Calculations on SnPbGe4Si10 (Amm2) with HSE yield a density of 4.147 g/cm³, a mean distance to the nearest neighbour of 2.397 Å, a lattice constant a of 7.989 Å, a lattice constant b of 7.989 Å, a lattice constant c of 11.26 Å and a mean distance from Sn to its 4 nearest neighbours of 2.568 Å. With r²SCAN, we obtain for Ba4SiGeTe8 (Pm) a density of 5.137 g/cm³, a mean distance to the nearest neighbour of 2.821 Å, a lattice constant a of 7.684 Å, a lattice constant b of 7.691 Å, a lattice constant c of 9.630 Å and a β of the conventional cell of 108.4 °. Calculations on KNaAuAsO4 (I-4) with r²SCAN yield a density of 5.434 g/cm³, a mean distance to the nearest neighbour of 2.013 Å, a lattice constant a of 5.869 Å, a lattice constant c of 7.060 Å, a mean distance from Na to its 4 nearest neighbours of 2.268 Å and a mean distance from Au to its 4 nearest neighbours of 2.370 Å. With r²SCAN, we obtain for CSiGe2 (Pmn21) a density of 4.734 g/cm³, a mean distance to the nearest neighbour of 1.968 Å, a lattice constant a of 3.563 Å, a lattice constant b of 5.098 Å, a lattice constant c of 7.158 Å and a mean distance from Si to its nearest neighbour of 1.882 Å. With r²SCAN, we obtain for TaTiW4Re8 (Amm2) a density of 18.88 g/cm³, a mean distance to the nearest neighbour of 2.679 Å, a lattice constant a of 4.413 Å, a lattice constant b of 4.413 Å, a lattice constant c of 22.16 Å and a mean distance from Ti to its 8 nearest neighbours of 2.734 Å. With GGA-PBEsol, we obtain for FeCo4Pd4Pt (Pmm2) a density of 11.81 g/cm³, a mean distance to the nearest neighbour of 2.613 Å, a lattice constant a of 2.638 Å, a lattice constant b of 3.681 Å, a lattice constant c of 13.21 Å and a mean distance from Pt to its 12 nearest neighbours of 2.623 Å. With r²SCAN, we obtain for V8Ga4BC3 (R3m) a density of 6.394 g/cm³, a mean distance to the nearest neighbour of 2.187 Å, a lattice constant a of 5.822 Å, a lattice constant c of 19.46 Å, a mean distance from C to its 6 nearest neighbours of 2.018 Å and a mean distance from B to its 6 nearest neighbours of 2.055 Å. With HSE, we obtain for CsRb2Au3SbAs (R3m) a density of 6.696 g/cm³, a mean distance to the nearest neighbour of 2.973 Å, a lattice constant a of 6.620 Å, a lattice constant c of 21.39 Å, a mean distance from As to its 3 nearest neighbours of 2.503 Å and a mean distance from Sb to its 3 nearest neighbours of 2.651 Å. Calculations on SiGe7N16 (R-3) with HSE yield a density of 6.376 g/cm³, a mean distance to the nearest neighbour of 1.622 Å, a lattice constant a of 6.542 Å, a lattice constant c of 16.03 Å, a mean distance from Si to its 6 nearest neighbours of 1.921 Å and a mean distance from Ge to its 6 nearest neighbours of 1.996 Å. Calculations on Sr3HfFeRuO9 (P3m1) with r²SCAN yield a density of 6.720 g/cm³, a mean distance to the nearest neighbour of 2.099 Å, a lattice constant a of 5.566 Å, a lattice constant c of 6.836 Å, a mean distance from Fe to its 6 nearest neighbours of 1.906 Å and a mean distance from Ru to its 6 nearest neighbours of 1.969 Å. With r²SCAN, we obtain for HfCr3Zn2N2 (Cm) a density of 8.131 g/cm³, a mean distance to the nearest neighbour of 2.191 Å, a lattice constant a of 27.01 Å, a lattice constant b of 2.979 Å, a lattice constant c of 5.097 Å and a β of the conventional cell of 100.7 °. With r²SCAN, we obtain for ScAuZn (P-62m) a density of 9.486 g/cm³, a mean distance to the nearest neighbour of 2.733 Å and a mean distance from Zn to its 12 nearest neighbours of 2.988 Å. With GGA-PBEsol, we obtain for Ta8Ga (Immm) a density of 16.06 g/cm³, a mean distance to the nearest neighbour of 2.818 Å and a mean distance from Ga to its 8 nearest neighbours of 2.816 Å. With r²SCAN, we obtain for Co3GaAl2In (C2/m) a density of 7.117 g/cm³, a mean distance to the nearest neighbour of 2.454 Å, a lattice constant a of 5.794 Å, a lattice constant b of 8.278 Å, a lattice constant c of 4.884 Å and a β of the conventional cell of 124.2 °. Calculations on ZrTiS2Se2 (Cm) with r2SCAN+D3(BJ) yield a density of 4.419 g/cm³, a mean distance to the nearest neighbour of 2.500 Å, a lattice constant a of 24.87 Å, a lattice constant b of 3.609 Å, a lattice constant c of 6.248 Å and a β of the conventional cell of 104.5 °. With r²SCAN, we obtain for Lu4AlGa3C4 (Cm) a density of 9.033 g/cm³, a mean distance to the nearest neighbour of 2.165 Å, a lattice constant a of 6.717 Å, a lattice constant b of 9.763 Å, a lattice constant c of 5.767 Å and a β of the conventional cell of 106.9 °. Calculations on Zn2GaMg (P-1) with r²SCAN yield a density of 5.639 g/cm³, a mean distance to the nearest neighbour of 2.754 Å and a mean distance from Ga to its 12 nearest neighbours of 2.863 Å. Calculations on Zr2SnTiTe8 (C2/m) with r2SCAN+D3(BJ) yield a density of 6.020 g/cm³, a mean distance to the nearest neighbour of 2.844 Å, a lattice constant a of 13.90 Å, a lattice constant b of 8.035 Å, a lattice constant c of 8.223 Å and a β of the conventional cell of 124.7 °. Calculations on Cd2Zn4S2TeSe3 (C2) with HSE yield a density of 5.702 g/cm³, a mean distance to the nearest neighbour of 2.511 Å, a lattice constant a of 8.066 Å, a lattice constant b of 18.83 Å, a lattice constant c of 4.031 Å and a β of the conventional cell of 119.5 °. Calculations on Ag4AlGa3Te8 (Cm) with r²SCAN yield a density of 5.648 g/cm³, a mean distance to the nearest neighbour of 2.622 Å, a lattice constant a of 12.57 Å, a lattice constant b of 8.882 Å, a lattice constant c of 8.892 Å and a β of the conventional cell of 90.11 °. With r²SCAN, we obtain for HfTaNbWSi2 (Cm) a density of 11.84 g/cm³, a mean distance to the nearest neighbour of 2.603 Å, a mean distance from Ta to its 15 nearest neighbours of 3.028 Å and a mean distance from Nb to its 15 nearest neighbours of 3.027 Å. Calculations on Ca3CdZn2N2As2 (Pm) with r²SCAN yield a density of 4.765 g/cm³, a mean distance to the nearest neighbour of 2.213 Å, a lattice constant a of 6.677 Å, a lattice constant b of 3.823 Å, a lattice constant c of 7.735 Å and a β of the conventional cell of 107.1 °. With GGA-PBEsol, we obtain for Ca2Ti3PbO10 (P-1) a density of 4.712 g/cm³, a mean distance to the nearest neighbour of 1.908 Å, a lattice constant a of 5.530 Å, a lattice constant b of 5.887 Å, a lattice constant c of 7.263 Å and a mean distance from Ti to its 4 nearest neighbours of 1.862 Å. With r²SCAN, we obtain for ZrFeNi3Pd (R3m) a density of 8.754 g/cm³, a mean distance to the nearest neighbour of 2.501 Å, a lattice constant a of 4.746 Å, a lattice constant c of 12.53 Å, a mean distance from Ni to its 6 nearest neighbours of 2.415 Å and a mean distance from Pd to its 6 nearest neighbours of 2.498 Å. Calculations on CdPbHg2Zn2S6 (P1) with r²SCAN yield a density of 6.577 g/cm³, a mean distance to the nearest neighbour of 2.445 Å, a lattice constant a of 4.208 Å, a lattice constant b of 6.561 Å, a lattice constant c of 10.21 Å and a mean distance from Cd to its 4 nearest neighbours of 2.664 Å. With HSE, we obtain for K2GeI4 (Fmmm) a density of 3.559 g/cm³, a mean distance to the nearest neighbour of 3.109 Å and a mean distance from K to its 9 nearest neighbours of 3.946 Å. With r²SCAN, we obtain for K2Sr2STe2 (Immm) a density of 3.477 g/cm³, a mean distance to the nearest neighbour of 3.036 Å, a lattice constant a of 4.902 Å, a lattice constant b of 7.089 Å, a lattice constant c of 14.86 Å and a mean distance from K to its 2 nearest neighbours of 3.139 Å. With r²SCAN, we obtain for MgZnGeSi2O8 (Cm) a density of 4.167 g/cm³, a mean distance to the nearest neighbour of 1.710 Å, a lattice constant a of 12.34 Å, a lattice constant b of 2.945 Å, a lattice constant c of 9.394 Å and a β of the conventional cell of 126.0 °. With GGA-PBEsol, we obtain for Co11Pb5 (Pm-3m) a density of 12.28 g/cm³, a mean distance to the nearest neighbour of 2.597 Å, a lattice constant a of 6.107 Å and a mean distance from Pb to its 8 nearest neighbours of 2.664 Å. With r²SCAN, we obtain for Ir3RuO8 (R-3) a density of 11.46 g/cm³, a mean distance to the nearest neighbour of 1.992 Å, a lattice constant a of 6.911 Å, a lattice constant c of 8.466 Å, a mean distance from Ru to its 6 nearest neighbours of 1.985 Å and a mean distance from Ir to its 6 nearest neighbours of 2.005 Å. With GGA-PBEsol, we obtain for Mn6Fe4CoGe (Amm2) a density of 8.613 g/cm³, a mean distance to the nearest neighbour of 2.400 Å, a lattice constant a of 5.703 Å, a lattice constant b of 3.924 Å, a lattice constant c of 11.80 Å and a mean distance from Co to its 8 nearest neighbours of 2.404 Å. With GGA-PBEsol, we obtain for Mn2FeRuNi2Ga2 (P-4m2) a density of 9.105 g/cm³, a mean distance to the nearest neighbour of 2.475 Å, a mean distance from Ru to its 8 nearest neighbours of 2.526 Å and a mean distance from Fe to its 8 nearest neighbours of 2.463 Å.